DFT results

InGaZnO4 in a low-density amorphous state at 5.53 g/cm³, Ga atom (bonded to 5 O at 1.85 to 2.05 Å), pristine, quenched model 1; LAK on r2SCAN geometries (remark: such values missed their lab check; a learned potential made the glass); ⁷¹Ga quadrupole coupling constant (C_Q) -18.6 MHz